Calculated properties

DFT (PBEsol) predicts that the band of the symmetric Si-O stretch of O bonded to C and Si (mixed with the symmetric Si-O stretch of O bonded to two Si; motion of the slab's own bonds; one mode per cell) at the reacting site after the step O-H* + Si(nPr)(OMe)3 → O-Si(OMe)3* + C3H8 on amorphous SiO₂ surface carrying 4.1 × 10¹⁴ OH/cm² (1.5 nm² supercell) (remark: not checked against measurements; one small patch, and a learned potential made the glass; the product may have lower forms; less sure, as it couples to atoms that were held) has an infrared intensity (per cell, field normal to the surface) of 3.1 km/mol. HSE06 on r2SCAN geometries predicts that the recoil ejection of F from the surface of aminated monoclinic HfO2(001), with 3.8 bridging NH2 and 3.8 bridging OH per nm², then modified (added HF: 0.9 per nm²) (1.06 nm² slab at 0 K, F launched along the outward normal from 1.60 Å below the top atom, 2 bonds to substrate Hf) (remark: not checked against measurements) has a frozen-atom removal energy (to take neutral F far away with every atom frozen) of 7.19 eV. LAK ΔSCF on r2SCAN geometries predicts that an O atom (neighbours Ga at 1.91 Å (which has 4 O), Ga at 2.12 Å (4 O), In at 2.15 Å (5 O), In at 2.57 Å (6 O); 2.4 Å from the defect) at an O vacancy (charge 0; the missing O was bonded to 2 In and 2 Ga; nearest metals In at 1.9 Å, Ga at 1.9 Å, Ga at 2.4 Å, In at 2.4 Å and In at 3.6 Å) in amorphous mixed oxide of indium, gallium and zinc in the atomic proportions 2:3:1 (remark: not checked against measurements; a learned potential made the glass) has a core-level O 1s binding-energy shift (relative to its element's mean in the defect-free film) of 0.22 eV. r2SCAN+rVV10//rev-vdW-DF2 gives Ru(acac)2(CO)2 adsorbed on Ru(10-15) precovered with 4.1 CH3 per nm² (1.69 nm² cell, acac: acetylacetonate) (remark: the same calculation in rev-vdW-DF2 missed its lab check on clean surfaces) an adsorption energy (negative if bound) of -3.23 eV. DFT (PBEsol) gives Co at the Mo/TiN coincidence phase boundary, (110) plane of Mo against the N-terminated (111) plane of TiN (Γ = 1/0.98 atoms/nm², 14:13 interface supercell, twisted by 0.8°, TiN lattice strained 0.2% and -2.7%) (remark: not checked against measurements; an idealized interface, with no sites tried inside the TiN) a segregation energy from a substitutional site in bulk Mo (negative if bound) (most stable site) of -0.41 eV. DD-PBE0 on HSE06 geometries gives an Y–La defect pair (YZr–LaZr) in zircon (ZrSiO₄) (charge 0, spin 1, about C1 symmetry, nucleus: O with 1 Si at 1.60 Å, 1 Y at 2.29 Å and 1 La at 2.40 Å, 5.61 Å from the atom with the most spin) (remark: the defect's images may have set the spin's place) an isotropic ¹⁷O hyperfine coupling a of -9.16 MHz, an axial ¹⁷O hyperfine coupling b (A∥ = a + 2b) of -29.8 MHz, a quadrupole coupling eQVzz/h of ¹⁷O of -6.38 MHz and a net spin on the atom (in its Voronoi cell) of 0.357 electrons. ωB97M-V//r2SCAN+rVV10 gives the reaction Hf* + 4 F* + 3 Si(CH3)3(OCH3)(g) → Hf vacancy + HfF(OCH3)3(g) + 3 SiF(CH3)3(g) at a top Hf atom (originally bonded to 6 F; already out on the surface, 6.3 Å from its lattice site) on fluorinated (1̄11) facet of m-HfO₂ carrying 18.3 F per square nanometre (rebuilt surface structure, A_cell = 1.31 nm²) (remark: r2SCAN+rVV10 missed its lab check on which materials etch; the surface has many rebuilt forms, and lower ones may exist; the surface is metastable, as it has a lower form) an overall reaction energy per atom removed of 2.28 eV. DFT (r2SCAN) predicts that Cd on Ga's site next to F on N's site in wurtzite GaN (space group P63mc) (charge +1) (remark: such values missed their lab check) has an initial-state N 1s binding-energy shift from the perfect crystal (mean over 2 atoms 2.7 Å from the defect's centre, the lower in value of 2 sorts there) of -0.15 eV, an initial-state N 1s binding-energy shift from the perfect crystal (one atom 2.7 Å from the defect's centre, the higher in value of 2 sorts there) of -0.07 eV, an initial-state N 1s binding-energy shift from the perfect crystal (one atom 3.0 Å from the defect's centre) of 0.66 eV, an initial-state N 1s binding-energy shift from the perfect crystal (mean over 4 atoms 3.3 Å from the defect's centre) of 0.65 eV, an initial-state N 1s binding-energy shift from the perfect crystal (mean over 2 atoms 3.8 Å from the defect's centre) of 0.63 eV and an initial-state N 1s binding-energy shift from the perfect crystal (mean over 2 atoms 4.0 Å from the defect's centre) of 0.59 eV. hybrid DFT (HSE06) predicts that a Cu dopant on a La site (CuLa) in A-lanthanum oxide (charge +2, spin 1, about C1 symmetry, nucleus: La with 7 O at 2.33 to 2.77 Å, 2.75 Å from the atom with the most spin) (remark: a lower, rearranged state exists; the isotropic part lacks core polarization) has a principal ¹³⁹La hyperfine value (smallest in size) of -9.49 MHz, a principal ¹³⁹La hyperfine value (middle in size) of -11.6 MHz and a principal ¹³⁹La hyperfine value (largest in size) of -12.5 MHz. PBEsol + harmonic transition-state theory on rescaled r2SCAN geometries and vibrations gives interstitial He diffusion in titanium carbide (space group Fm3̄m) (host C pushed off its site and replaced by He in the relaxed initial state) (remark: not checked against measurements; most of the impurity would be trapped at vacancies, so a measured diffusivity would be lower; reaching this path from the most stable site may cost more) a log10 of the diffusivity in m²/s (100 °C) of -27.1, a log10 of the diffusivity in m²/s (400 °C) of -18.5, a log10 of the diffusivity in m²/s (800 °C) of -14.7, an activation energy of diffusion (Arrhenius slope at 400 °C) of 1.40 eV and a log10 of the diffusion prefactor D0 in m²/s (400 °C) of -8.1. r2SCAN+rVV10 predicts that initially clean NbN(100) with 10.3 nm⁻² N exchanged for O (surface unit cell of 0.78 nm²) (remark: a rebuilt layer, which a real surface needn't reach) has a number of broken back bonds in the cell of 1. r2SCAN+rVV10//rev-vdW-DF2 predicts that the dissociation of adsorbed CH₃CH(CH₃)OH into adsorbed CH₃C(CH₃)OH and H on F-precovered Mo(110) (10.7 F atoms per nm²) (1.12 nm² surface supercell) (remark: the same calculation in rev-vdW-DF2 missed its lab check on clean surfaces' barriers; the layer has a lower arrangement that the search missed; the barrier may be too high, as the path starts above the reactants' lowest state; the barrier may be too low, as DFT didn't follow the whole path) has an activation barrier from the adsorbed reactant of 1.61 eV. hybrid DFT (HSE06) gives Ga on Mg's site next to Ga on Mg's site in MgO (space group Fm-3m) (charge -1, spin 1/2, about C2h symmetry, nucleus: Ga with 5 O at 2.13 to 2.44 Å, part of the defect and with the most spin, mean of 2 alike) (remark: this charge is never the stable one; the isotropic part lacks core polarization) a principal ⁶⁹Ga hyperfine value (smallest in size) of 5271 MHz, a principal ⁶⁹Ga hyperfine value (middle in size) of 5285 MHz and a principal ⁶⁹Ga hyperfine value (largest in size) of 5313 MHz. TASK on r2SCAN+rVV10 geometries predicts that (0001)-oriented wurtzite Al₀.₈₆Sc₀.₁₄N between short-circuited nitrogen-terminated TaN(111) electrodes (8 cation layers thick, ordered alloy with minority cations in zigzag chains, rock-salt TaN strained to match the film, abrupt interfaces, single domain) (remark: the same calculation in r2SCAN+rVV10 missed its lab check; an electrode reconstructed; includes any change in the interface's bonding) has a change in the electron barrier on polarization switching (pointing away from the electrode minus toward it) of 0.00 eV. ωB97X-D3(BJ) gives the gas-phase abstraction Al(N(CH3)2)3 + NH2 → Al(CH3NCH2)(N(CH3)2)2 + NH3 a Hirshfeld charge on the Al in the first product of 0.59 e, a N-H distance (new bond in the second product) of 1.01 Å, a N-H Mayer bond order (new bond in the second product) of 1.00 and a Hirshfeld charge on the N in the second product of -0.33 e. RPBE//rev-vdW-DF2 predicts that the Ir(hfac)(CO)₂* → Ir(CF₃C(O)CC(CF₃)O)(CO)₂* + H* step on an iridium(211) surface precovered with 7.7 oxygen atoms per nm² (1.82 nm² cell, hfac: hexafluoroacetylacetonate) (remark: the barrier may be far too high, as the path may not begin at the reactant's lowest pose; it binds differently on the clean surface) has an energy of the transition state less that on the clean surface, both relative to the gas of 4.85 eV. BEEF-vdW on rescaled rev-vdW-DF2 geometries predicts that subsurface H_i at the N-terminated ε-TaN(101̄1) surface (1.2 × 10¹⁴ H atoms/cm², most stable position down to a depth of 2.15 Å) (remark: the same calculation in rev-vdW-DF2 missed its lab check on pure metals) has an absorption energy (H taken from gaseous ½ H2, negative if exothermic) of 0.56 eV and an energy relative to H on the surface of 1.39 eV. ωB97M-V/C-PCM//B3LYP-D4 gives the aqueous cleavage of the Si-O bond of SiF-O at a corner of the cube Si8O12, whose other corners bear H (a cluster model of SiO2) by OH⁻ (3 extra explicit H2O, [etchant] = 1 M, associative pathway) (remark: this method missed its lab check) a Gibbs energy barrier at 25 °C (largest rise from the reactants or any minimum reached first) of 55.4 kJ/mol and a log10 of the Eyring rate per bond in s⁻¹ (25 °C, 1 mol/L of etchant) of 3.1. LAK on r2SCAN geometries predicts that an O atom (bonded to 4 In; 3.61 Å from the defect) at interstitial H (charge +1; as a hydroxyl; nearest metals In at 2.4 Å, In at 2.4 Å, In at 2.5 Å, In at 2.7 Å and In at 3.5 Å) in In₂O₃ in the amorphous phase (remark: such values missed their lab check; a learned potential made the glass; the structure isn't a minimum in HSE06) has a quadrupole coupling C_Q of ¹⁷O of -1.21 MHz. DFT (r2SCAN) gives Na impurity in purple plague (space group Fm3̄m) (rich limits from the elemental reference phases or the onset of spontaneous vacancy formation, neglecting secondary compound phases) (remark: this method missed its lab check) an equilibrium activation energy of diffusion by Al vacancies, from its most stable site (Au-rich) of 1.99 eV and an equilibrium activation energy of diffusion by Al vacancies, from its most stable site (Al-rich) of 2.72 eV. HISS predicts that aluminum vacancy near the Al₂O₃/Al₀.₂₅Ga₀.₇₅N(0001) interface (4.1-Å depth in Al₀.₂₅Ga₀.₇₅N relative to interface 2, (0001̄) (N-polar) Al₀.₂₅Ga₀.₇₅N face adjoining Al₂O₃, bonded to 4 N atoms) (remark: one site in one model; the defect moves or rebonds away from this site; not converged with the cell's size; the same calculation in HSE06 missed its lab check) has an effective correlation energy U (charge +3) of 0.56 eV. transition-state theory with Eckart tunneling on PW6B95-D3(BJ)//ωB97X-D3(BJ) gives the gas-phase protolysis Ta((CH3)3CN)(N(CH3)2)3 + H2O2 → Ta((CH3)3CN)(N(CH3)2)2(OOH) + HN(CH3)2 (remark: the same calculation in ωB97M-V missed its lab check on rates; part of the path wasn't followed, so the barrier may be higher; overstated, as the saddle lies below the reactants) a log10 of the rate constant in cm³ molecule⁻¹ s⁻¹ (100 °C, high-pressure limit) of -11.9, a log10 of the rate constant in cm³ molecule⁻¹ s⁻¹ (200 °C, high-pressure limit) of -12.6, a log10 of the rate constant in cm³ molecule⁻¹ s⁻¹ (300 °C, high-pressure limit) of -13.0 and a log10 of the rate constant in cm³ molecule⁻¹ s⁻¹ (400 °C, high-pressure limit) of -13.2. HSE06+D3(BJ) predicts that near-interface V_O, amorphous Al₂O₃ on 1L MoS₂ (a-Al₂O₃ side, 2.1 Å from interface 1, site with 3 Al nearest neighbors) (remark: one site in one model; one charge is only metastable; a nearby site is lower; a lower state of another sort isn't counted; includes a wider rearrangement of the stack; not converged with the cell's size; an unsure charge correction; a lower structure may be missing; this method missed its lab check) has a transition level above valence band of amorphous Al2O3 (+2/0) of 2.99 eV and a transition level below conduction band of amorphous Al2O3 (+2/0) of 2.44 eV. optB88-vdW//rev-vdW-DF2 gives the bond-breaking step that turns adsorbed Al(CH₃)₂Cl into adsorbed Al(CH₃)₂ plus chlorine adatom on Al/Ru-terminated RuAl(110) (remark: the same calculation in rev-vdW-DF2 missed its lab check; it probably has a faster way to split; no saddle, as the path falls straight to the products) an energy of the proposed path's top above the adsorbed reactant of 0.01 eV and an energy of the proposed path's top relative to the gas-phase reactant of -1.88 eV.